| formula | symmetry | theory | result | experiment |
|---|---|---|---|---|
| Sn$_4$SOSeTe | Pm | rVV10 | theoretical density 5.383 g cm⁻³; average nearest-neighbour interatomic distance 2.573 Å; lattice parameter a 4.915 Å; b 4.033 Å; unit-cell parameter c 11.39 Å; lattice parameter β (conventional cell) 94.95 degrees | - |
| TiPt2S6 | P-3m1 | PBE+D3(BJ) | theoretical density 6.486 g cm⁻³; average nearest-neighbour interatomic distance 2.401 Å; lattice parameter a 3.514 Å; unit-cell parameter c 15.10 Å; average distance from the Pt site to its 6 nearest neighbors 2.379 Å | - |
| Ga2AlP2N | P3m1 | PBE | theoretical density 3.878 g cm⁻³; average nearest-neighbour interatomic distance 2.171 Å; lattice parameter a 3.640 Å; unit-cell parameter c 9.043 Å; average distance from the N site to its 4 nearest neighbors 2.115 Å | - |
| palladium(IV) oxide | I4$_1$/amd | PBE | theoretical density 5.943 g cm⁻³; average nearest-neighbour interatomic distance 1.987 Å; lattice parameter a 3.979 Å; unit-cell parameter c 9.769 Å; min. NN distance for Pd 1.987 Å | PdO2 (rutile, P42/mnm): density 7.44 g/cm³ (powder, pycnometric) |